Computed values

Task: estimate the ωB97X-D3(BJ) result for gaseous SnF3I (name: trifluoroiodotin).
Answer: Sn–F distance (center to ligand) 1.890 Å, r(Sn-I) 2.570 Å, θ(F–Sn–F) 106 ° and F-Sn-I bond angle 113 °